We ran DFT-LDA on a (010) slab of monoclinic CaMnF₆ (space group C2/m, #12) (t_film = 11.4 Å) and found that its net spin moment is 0.38 μ_B/atom.